[PBEsol+SOC] Ru5Co4Ni (P4/m): calculated energy band gap = 0.00 eV
[HSE06+D3] SbAs3Se6 (Pmc2_1): calculated energy band gap = 1.00 eV
[SOGGA11] Al2AuAg7Sb (Cm): calculated energy band gap = 0.00 eV
[DFT-PBEsol] YSc2Sb3, (100) film, about 8 Å thick ({110} on the underlying cubic axes), with Lu for the outermost Y: calculated energy band gap = 0.00 eV
[DFT-HSE06] GaFeRuHf (F-43m), (110) surface plane, 8.6 Å thick film: calculated energy band gap = 0.00 eV
[DFT-PBEsol] Ca2ZrSnS6 (P21/c), (010) surface, 14.0 Å film: calculated energy band gap = 0.91 eV
[HSE12s] NiCoZrHf (Amm2): calculated energy band gap = 0.00 eV
[WC] Ga2In2Mg7 (C2/m), (100) surface plane, 3.4 Å thick film: calculated energy band gap = 0.00 eV
[DFT-HSE06] Ba3Ga4Si2 (C2/m), (110) surface, 12.1 Å film: calculated energy band gap = 0.00 eV
[HSE06+D3(BJ)] VMoS4 (Cm), freestanding sheet, N = 2 layers: calculated energy band gap = 0.00 eV
[HISS+SOC] HfP2O6F2 (P-3m1), freestanding sheet, 1L nanosheet: calculated energy band gap = 7.90 eV
[DFT-r2SCAN] HfPdSi (Pnma), (001) surface, 15.1 Å film: calculated energy band gap = 0.00 eV
[DFT-PBEsol] Sc2Co3Al, (10-10) film, about 9 Å thick (on the ordered crystal's own axes), with Fe for the outermost Co: calculated energy band gap = 0.00 eV
[PBEsol+DMFT] AlAu5Mn (P4/mmm): calculated energy band gap = 0.00 eV
[HSEsol] InRh3Mg2 (Cmmm), (010) surface plane, 13.2 Å thick film: calculated energy band gap = 0.00 eV
[DFT-r2SCAN] VAg2KO4 (I-42m), (100) surface plane, 11.6 Å thick film: calculated energy band gap = 1.39 eV
[DFT-HSE06] NbP2 (C2/m), (010) surface plane, 8.1 Å thick film: calculated energy band gap = 0.00 eV
[DFT-HSE06] Ba3IrO6 (C2/m), (010) surface, 12.0 Å film (remark: not the ground state): calculated energy band gap = 1.67 eV
[DFT-HSE06] Co3CuAl2 (P4mm): calculated energy band gap = 0.00 eV
[DFT-HSE06] NiMoSi (Pnma), (100) surface plane, 6.0 Å thick film: calculated energy band gap = 0.00 eV
[DFT-HSE06] La3Ta2N6, (101) film, about 12 Å thick, with V for the outermost Ta: calculated energy band gap = 0.00 eV
[DFT-HSE06] Au2Ni, slab cut parallel to the (001) plane, around 13 angstroms thick, outermost gold swapped out for copper: calculated energy band gap = 0.00 eV
[DFT-r2SCAN] Ti5Rh4Pd (P4/mmm), (101) surface, 11.5 Å film: calculated energy band gap = 0.00 eV
[WC] ScSeS (P2_1), (100) surface plane, 7.4 Å thick film (remark: doubtful: the cells may differ in a second way, such as a distortion that only some of them made, so their differences needn't come from the stated change): calculated energy band gap = 1.11 eV